Within CCSD(T)//PBE0-D3(BJ), the gas-phase reaction MoO2Cl2 + H2 → MoO2HCl + HCl (remark: not checked against measurements) is found to have a reaction enthalpy at 298 K of 115.7 kJ/mol.
Within PW6B95-D3(BJ)//ωB97X-D3(BJ), the oxidative addition step Ir(acac)(CO)2 (g) + CH3CH2I (g) → Ir(C2H5)(acac)I(CO)2 (g) (acac: acetylacetonate) (remark: the same calculation in ωB97M-V missed its lab check on transition metals' reaction enthalpies; the path may end in a higher isomer of the product) is found to have a reaction enthalpy at 298 K of -60.9 kJ/mol.
the gas-phase reaction HF → F + H was studied in CCSD(T)//PBE0-D3(BJ) (remark: not checked against measurements), where its reaction enthalpy at 298 K equals 566.2 kJ/mol.
Within optB88-vdW//PBE0-D3(BJ), the gas-phase reaction Zr(CH3)2Cp2 → Zr(CH3)Cp2 + CH3 (remark: not checked against measurements) is found to have a reaction enthalpy at 298 K of 260.4 kJ/mol.
the gas-phase reaction Zn(NEtMe)2 + H2O → Zn(NEtMe)(OH) + HNEtMe was studied in ωB97M(2)//PBE0-D3(BJ) (remark: not checked against measurements), where its reaction enthalpy at 298 K equals -20.1 kJ/mol.
the gas-phase reaction Hhfac → hfac + H (Hhfac: hexafluoroacetylacetone (enol), hfac: hexafluoroacetylacetonate) was studied in r2SCAN-D4//PBE0-D3(BJ) (remark: not checked against measurements), where its reaction enthalpy at 298 K equals 408.4 kJ/mol.
the gas-phase reaction SnH3(iBu) → SnH2 + isobutane was studied in r2SCAN-D4//PBE0-D3(BJ) (remark: not checked against measurements), where its reaction enthalpy at 298 K equals 59.1 kJ/mol.
Within optB88-vdW//PBE0-D3(BJ), the gas-phase reaction SiH3OC(CF3)(CHC(CF3)(O)) → SiH2OC(CF3)(CHC(CF3)(O)) + H is found to have a reaction enthalpy at 298 K of 173.2 kJ/mol.
the gas-phase reaction Hf(iBu)(OMe)3 → HfH(OMe)3 + Me2C=CH2 was studied in r2SCAN-D4//PBE0-D3(BJ) (remark: not checked against measurements), where its reaction enthalpy at 298 K equals 102.4 kJ/mol.
the gas-phase reaction SiH2(NEt2)2 → SiH(NEt2) + HNEt2 was studied in CCSD(T)//PBE0-D3(BJ) (remark: not checked against measurements), where its reaction enthalpy at 298 K equals 203.2 kJ/mol.
the gas-phase reaction cyclo[C(CH3)CH2CH2CHCHCH] → cyclo[C(CH3)CH2CHCHCHCH] + H was studied in r2SCAN-D4//PBE0-D3(BJ), where its reaction enthalpy at 298 K equals 284.0 kJ/mol.
Within PBE0-D3(BJ), the gas-phase reaction Ta(CH3)3Cl2 → Ta(CH2)(CH3)Cl2 + CH4 (remark: not checked against measurements) is found to have a reaction enthalpy at 298 K of 66.7 kJ/mol and a reaction entropy at 298 K and 1 bar of 155 J/(mol K).
Within PBE0-D3(BJ), the gas-phase reaction AsH2(iPr) → AsH + C3H8 (remark: not checked against measurements) is found to have a reaction enthalpy at 298 K of 127.9 kJ/mol and a reaction entropy at 298 K and 1 bar of 140 J/(mol K).
Within r2SCAN-D4//ωB97X-D3(BJ), the gas-phase protolysis MoOCl4 + CH3CH(CH3)OH → MoO(CH3CH(CH3)O)Cl3 + HCl (remark: the same calculation in ωB97M-V missed its lab check on transition metals' reaction enthalpies) is found to have a reaction enthalpy at 298 K of -41.7 kJ/mol.
the gas-phase reaction Co(acac)2 → Co(acac)(CH3) + CH3C(O)CHCO (acac: acetylacetonate) was studied in r2SCAN+rVV10//PBE0-D3(BJ) (remark: not checked against measurements), where its reaction enthalpy at 298 K equals 305.2 kJ/mol.
the gas-phase reaction Ta(NtBu)(NEtMe)3 + SiH4 → Ta(NtBu)H(NEtMe)2 + SiH3(NEtMe) was studied in ωB97M(2)//PBE0-D3(BJ) (remark: not checked against measurements), where its reaction enthalpy at 298 K equals 52.2 kJ/mol.
the oxidative addition step Ir(acac)(CO) (g) + SiH2Cl2 (g) → Ir(SiH2Cl)(acac)Cl(CO) (g) (acac: acetylacetonate) was studied in PBE0-D3(BJ)//ωB97X-D3(BJ) (remark: the same calculation in ωB97M-V missed its lab check on transition metals' reaction enthalpies), where its reaction enthalpy at 298 K equals -198.2 kJ/mol.
Within ωB97M(2)//PBE0-D3(BJ), the gas-phase reaction GeEt2 → GeHEt + C2H4 (remark: not checked against measurements) is found to have a reaction enthalpy at 298 K of 119.6 kJ/mol.
the gas-phase reaction Ir(acac)(CO)2 + H2 → IrH(CO)2 + Hacac (acac: acetylacetonato) was studied in CCSD(T)//PBE0-D3(BJ) (remark: not checked against measurements), where its reaction enthalpy at 298 K equals 192.3 kJ/mol.
the gas-phase reaction Hf(iBu)Cl3 → HfHCl3 + Me2C=CH2 was studied in ωB97M(2)//PBE0-D3(BJ) (remark: not checked against measurements), where its reaction enthalpy at 298 K equals 126.2 kJ/mol.
the gas-phase abstraction Ni(tmeda)Cl2 + CH3 → Ni(CH3N(CH2)CH2CH2N(CH3)CH3)Cl2 + CH4 (tmeda: tetramethylethylenediamine) was studied in PBE0-D3(BJ)//ωB97X-D3(BJ) (remark: the same calculation in ωB97M-V missed its lab check on transition metals' reaction enthalpies; spin-contaminated), where its reaction enthalpy at 298 K equals -94.9 kJ/mol.
Within r2SCAN-D4//ωB97X-D3(BJ) (ωB97X-V for some structures), the gas-phase reaction MoCl5 + Si(NH2)4 → Mo(NHSi(NH2)3)Cl4 + HCl (second reactant: a molecular model of an amino group; surface modeled: silicon nitride) (remark: not checked against measurements; the new group bends back onto the metal, which a surface may not allow) is found to have a reaction enthalpy at 298 K of -59.8 kJ/mol.
the gas-phase reaction InMe2(dmp) + HF → InMeF(dmp) + CH4 (dmp: 3-dimethylaminopropyl) was studied in r2SCAN-D4//PBE0-D3(BJ) (remark: not checked against measurements), where its reaction enthalpy at 298 K equals -139.9 kJ/mol.
the gas-phase reaction Hacac → CH3CCC(CH3)O + H2O (Hacac: acetylacetone (enol)) was studied in CCSD(T)//PBE0-D3(BJ) (remark: not checked against measurements), where its reaction enthalpy at 298 K equals 169.3 kJ/mol.